Simulation summary

crystal	system	method	remark	reaction energy before product desorption, relative to the separated reactants [eV]
bare TiN(100)	reaction Mo(CO)6 → Mo(CO)5* + CO* at a full inhibitor layer of trimethoxy(phenyl)silane (bound by SiPh(OMe)3 → SiC8H11O2* + CH3O*; 1.1 per nm²), less one molecule per cell,, 1.78 nm² cell	r²SCAN+rVV10	not checked against measurements; its electronic state is in doubt	-2.86
amorphous HfO2 with 6.7 OH per nm²	reaction O-H* + HfCp(OMe)3 → O-Hf(C5H5)(OMe)2* + MeOH (HfCp(OMe)3 = (cyclopentadienyl)trimethoxohafnium) at a full inhibitor layer of acetic acid (bound by AcOH + OH* → C2H3O2* + H2O; 6.7 per nm²), less one molecule per cell,, 1.19 nm² cell	HSE06-D3(BJ)//r²SCAN+rVV10	not checked against measurements; a spectator ligand has slipped on or left its metal; one patch of a glass that a learned potential made; other bonds change too	-0.36